First-principles data

- Sb1 Sc2 Te1 (P63/mmc): r2SCAN lattice constant a 4.149 Å, lattice constant c 13.71 Å, density 5.513 g/cm³, mean distance to the nearest neighbour 2.916 Å, shortest distance between two atoms 2.886 Å
- LiHZnCO4 (Pmn21), Se substituting for O (site 3 of 4), 1 in 16: HSE06 lattice constant a 3.357 Å, lattice constant b 5.502 Å, lattice constant c 9.742 Å, mean distance from the doped site to its nearest neighbour 1.866 Å, change in volume per atom 6.125 %
- Co5 Fe8 Ni3 (P4mm), Ru_Fe (site 8 of 8), Ru doping level: 6.25%: r2SCAN lattice constant a 2.859 Å, lattice constant c 22.57 Å, mean distance from the doped site to its 14 nearest neighbours 2.674 Å, change in volume per atom 0.692 %
- As5 Ga6 P1 (Pmm2): r2SCAN lattice constant a 3.980 Å, lattice constant b 11.96 Å, lattice constant c 5.625 Å
- Nb1 Si8 Ta2 W1 (P2/m), Hf_Ta (site 2 of 2), substituted fraction x = 1/8: r2SCAN lattice constant a 6.550 Å, lattice constant b 3.240 Å, lattice constant c 8.737 Å, mean distance from the doped site to its 10 nearest neighbours 2.726 Å, change in volume per atom 0.574 %
- Ag4 Ca2 Ga3 Zn1 (C222), Ge_Ga (4-fold site), substituted fraction x = 1/9: r2SCAN lattice constant a 6.111 Å, lattice constant b 6.107 Å, lattice constant c 10.97 Å, mean distance from the doped site to its 4 nearest neighbours 2.623 Å, change in volume per atom 0.151 %
- Cd2 O6 Sb1 Y1 (R3), P_Sb, substituted fraction x = 1/4: r2SCAN lattice constant a 5.539 Å, lattice constant c 14.35 Å, mean distance from the doped site to its 6 nearest neighbours 1.762 Å, change in volume per atom -3.482 %
- Ga1 Pt1 Zr1 (P63/mmc): r2SCAN lattice constant a 4.468 Å, lattice constant c 5.939 Å